Simulation summary

We ran LC-ωPBE-D3(BJ)/SMD//B3LYP-D4 with no outer waters on the binding of the HS⁻ anion to [Ni(H2O)6]²⁺ yielding [Ni(HS)(H2O)5]⁺ + H2O in water (ligand, in any protonation state: sulfide) (remark: the same calculation in ωB97M-V/SMD missed its lab check; the method's mean absolute error on like measurements is 8.8 log units) and found that its log stability constant (log₁₀ K) at 25 °C is 12.6. When gaseous Si(vinyl)2 (name: divinylsilicon) is calculated with binary-encounter-Bethe (BEB) theory on Hartree-Fock orbitals with an ωB97M-V threshold (remark: not checked against measurements), the total electron impact ionisation cross-section at 10 eV is 0.576 Å², the total electron impact ionisation cross-section at 12 eV is 1.57 Å², the total electron impact ionisation cross-section at 15 eV is 3.34 Å², the total electron impact ionisation cross-section at 20 eV is 6.22 Å², the total electron impact ionisation cross-section at 30 eV is 10.2 Å² and the total electron impact ionisation cross-section at 50 eV is 13.2 Å².